DFT results

Crystal, Symmetry, Functional, DOS near E_F (about ±0.4 eV) [states/eV per atom]
hexagonal Cd₂O₃Zn, P-6m2, optB86b-vdW, 0.168
hexagonal N₂NbTa, P-6, LAK, 0.093